Computed values

HSE06 gives La3Ga4 [Immm] a formation enthalpy of -0.75 eV per atom. r²SCAN+rVV10 predicts that a (100) slab of Hf1 Se1 [I4_1md] (film thickness 8.8 Å) has a surface energy σ of 1.71 J/m2. LDA predicts that As_Sb in Ag1 Cu1 Sb1 [P4/nmm] (1 out of 8) (remark: doubtful: it includes the strain energy of another functional's geometry) has an energy of substitution of 0.14 eV. HSE06 gives Ni1 Sr3 [P6_322] a polycrystalline shear modulus in the Voigt-Reuss-Hill approximation of 11.56 GPa, an aggregate Young's modulus Y (VRH) of 28.52 GPa, an elastic stiffness c11 of 32.77 GPa, an elastic stiffness c12 of 10.43 GPa, an elastic stiffness c13 of 9.18 GPa and an elastic stiffness c33 of 37.69 GPa. PBEsol+SOC gives B35 FeGe a density of states within about 0.2 eV of the Fermi energy of 0.806 states/eV per atom, a largest local magnetic moment (spin contribution) of 1.345 μB and a largest absolute orbital contribution to an atom's magnetic moment of 0.044 μB. Experimentally, it has an ordered moment of 1.67 μB (hexagonal, for Fe, 4.2 K). PBEsol gives AgBiF4 [P4/mmm] an elastic stiffness c33 of 104.0 GPa, an elastic stiffness c44 of 14.24 GPa, a polycrystalline Poisson's ratio ν (Hill average) of 0.366, a longitudinal acoustic velocity (polycrystalline average) of 3.922 km s⁻¹, a transverse wave speed cT in a polycrystalline solid of 1.805 km s⁻¹ and a Debye temperature derived from elastic moduli of 245.4 K. PBEsol gives Zr_Y (8-fold site) in Si3 Y5 [P6_3/mcm] (1 out of 20) a density of states within about 0.4 eV of the Fermi energy of 0.725 states/eV per atom. LDA gives Sn_Tl⁰ in S3 Sn2 Tl2 [C2/c] (supercell size: 28 atoms, reference: pure elements) (remark: doubtful: it includes the strain energy of another functional's geometry) a defect formation energy of 0.66 eV. PBEsol predicts that a (100) slab of Cd2 Se1 Te2 Zn1 [Cmc2_1] (film thickness 13.2 Å) has an EA of 3.99 eV. PBEsol predicts that a (11-20) slab of C2 Ge1 In1 Ti4 [P-6m2] (film thickness 7.7 Å) has a surface energy σ of 2.49 J/m2. HSE06 predicts that a (001) slab of Ru1 Se1 Te1 [P2_13] (film thickness 9.2 Å) has a mean NN distance of 2.482 angstrom, a separation of the film's two opposite outermost atomic planes of 7.706 angstrom and a shortest interatomic distance of 2.380 angstrom. PBEsol predicts that Co3 Fe1 Ga4 [P4/mmm] has a net magnetization of 0.01 μB/atom. HSE06 gives Ag3 Hg2 In3 Se4 Te4 [P2] a mean atomic volume of 31.4 Å3/atom. HSE12s predicts that a (11-20) slab of Mg1 Pd4 Sn2 Sr1 [R-3m] (film thickness 4.5 Å) (remark: doubtful) has a density of states within about 0.2 eV of the Fermi energy of 0.408 states/eV per atom. N12 gives a (10-11) slab of P1 Pt6 Y2 [R-3m] (film thickness 14.0 Å) (remark: doubtful: it includes the strain energy of another functional's geometry) a surface energy σ of 1.41 J/m2. HSE06 gives a (100) slab of Ba1 Bi2 Ca1 Zn1 [Cmc2_1] (film thickness 4.8 Å) a mean NN distance of 2.920 angstrom, a separation of the film's two opposite outermost atomic planes of 4.358 angstrom and a shortest interatomic distance of 2.704 angstrom. PBEsol gives Au3 Cu5 [Cmmm] a mean atomic volume of 13.8 Å3/atom. vdW-DF3-opt2 predicts that the (100) surface of LaSc2Rh9 [C2/m] (12.6 Å film) (remark: doubtful: it includes the strain energy of another functional's geometry) has a surface energy σ of 2.09 J/m2. mBEEF gives TiCoNi4Al4 [Cm] (remark: doubtful: it includes the strain energy of another functional's geometry) a formation enthalpy of -0.70 eV per atom. r²SCAN predicts that Ge_Al in Al1 H1 O5 S1 [C2/c] (1 out of 4) has a total spin magnetic moment of the cell of 1 μB and a largest local magnetic moment (spin contribution) of 0.306 μB. HSE03 predicts that Zr9Mo3PdRh5 [P312] (far pair) has a density of states within about 0.4 eV of the Fermi energy of 0.483 states/eV per atom. HSE12 predicts that a (101) slab of ordered Mg0.8Zn0.2Y [P4/mmm] (film thickness 10.8 Å) has a density of states within about 0.2 eV of the Fermi energy of 0.691 states/eV per atom. MGGAC gives YFe2Ga2C [P4/mmm] (remark: doubtful: a missing or small moment may come from starting with too little spin, or none) a density of states within about 0.4 eV of the Fermi energy of 0.432 states/eV per atom. PBEsol gives Mn_i⁰ in Cr2 Mn1 S4 [P-1] (28-atom supercell) a total spin magnetic moment of the cell of 3.019 μB and a largest local magnetic moment (spin contribution) of 3.644 μB.